Simulation summary

PBEsol run on ZrNa2As2 in No. 164 finished: min. optical phonon freq. at Γ (imag. as negative) = 119.5 cm⁻¹